Computed values

* amorphous InGaZnO4 of low density (5.24 g/cm³), H atom (of a hydroxyl; nearest O at 1.005 and 1.59 Å; its O has Zn at 1.91 Å (which has 4 O), Zn at 2.03 Å (4 O)) at interstitial H (charge -1; as a hydroxyl; nearest metals Zn at 2.4 Å, Zn at 2.4 Å, Ga at 2.6 Å, In at 2.9 Å and In at 3.5 Å): LAK on r²SCAN geometries (remark: such values missed their lab check, which had only other elements; a learned potential made the glass; it may ionize in a larger cell; metals trap two of the electrons, and in HSE06 such forms are almost never as stable as charge +1) C_Q (e²qQ/h) of ²H 0.181 MHz, quadrupole asymmetry parameter η 0.07